Computed values

Pt<sub>4</sub>Y<sub>3</sub> in R-3, no. 148, (10-10) facet
functional: r²SCAN
surface energy: 1.30 J m-2

NbAg<sub>3</sub>S<sub>4</sub> in P-43n, no. 218
functional: r2SCAN+rVV10
formation energy ΔE<sub>cp</sub> relative to the most competing phases: 92 meV atom⁻¹

IrPSe in P213
functional: r2SCAN+rVV10
average volume per atom: 16.4 Å^3/atom

TlBa23W7ReO48 in F-43m
functional: r2SCANh
formation enthalpy: -2.73 eV per atom

YNaBr<sub>4</sub> in P2/c, no. 13, (110) facet
functional: r²SCAN
surface energy: 0.18 J m-2

CaNiAl2 in Cmcm
functional: r2SCAN+rVV10
mass density: 3.45 g/cc
formation energy ΔE<sub>cp</sub> relative to the most competing phases: -10 meV atom⁻¹
E<sub>coh</sub>: 4.15 eV per atom
density of states at the Fermi level: 0.44 per eV per atom

MnLi<sub>17</sub>N<sub>6</sub> in Immm, no. 71
functional: HSE
theoretical energy gap: 0.73 eV

Ga<sub>13</sub>Co<sub>3</sub>Rb<sub>2</sub> in Amm2, no. 38
functional: r2SCAN+rVV10
mass density: 5.99 g/cc
formation energy ΔE<sub>cp</sub> relative to the most competing phases: 75 meV atom⁻¹
E<sub>coh</sub>: 3.26 eV per atom
density of states at the Fermi level: 0.30 per eV per atom

Ba3(O2)4 in P-1
functional: r²SCAN
mass density: 4.79 g/cc
E<sub>coh</sub>: 4.29 eV per atom

Cs2RbTeF in Imma
functional: r²SCAN
formation enthalpy: -1.92 eV per atom

SnAgRh<sub>2</sub> in Fm-3m, no. 225
functional: r²SCAN
theoretical energy gap: 0.00 eV

Mo<sub>3</sub>VSn<sub>3</sub>SbO<sub>16</sub> in Cmm2, no. 35
functional: r²SCAN
shear elastic modulus: 90 GPa
Young's modulus: 237 GPa

Ga<sub>4</sub>Cd<sub>2</sub>Cu<sub>5</sub>Na in P4/mbm, no. 127
functional: r²SCAN
formation enthalpy: -0.04 eV per atom

CoLa<sub>2</sub>Si in R3m, no. 160
functional: r2SCAN+rVV10
largest atomic magnetic moment: 0.82 μB
net magnetization: 0.00 T
magnitude of the spin polarization at the Fermi level: 0.00 %
E(lowest non-FM order) − E(FM): -9 meV per magnetic atom

W<sub>2</sub>Ta<sub>2</sub>As in P4mm, no. 99
functional: r²SCAN
shear elastic modulus: 109 GPa
Young's modulus: 265 GPa

ZnBeGeSiN4 in Pc, (210) surface
functional: r²SCAN
surface energy: 2.14 J m-2